DFT results

According to DFT (PBE), a chlorine-on-selenium substitution (Cl_{Se}) in a sheet of tantalum diselenide (TaSe2) (with 7.14% chlorine) has an E_vac − E_F of 5.33 eV.